Simulation summary

When a freestanding sheet of CdSn3O4 (+2% in-plane uniaxial strain perpendicular to the shortest lattice vector) is calculated with PW91 (remark: doubtful), the ionization energy is 4.5 eV.

When TiHf2O6 (space group C222) is calculated with DFT (PBEsol), the lattice constant a is 6.068 Å, the lattice constant b is 10.25 Å, the lattice constant c is 6.582 Å, the density is 4.063 g/cm³, the mean distance to the nearest neighbour is 1.864 Å and the shortest distance from O to its first shell of neighbours is 1.807 Å.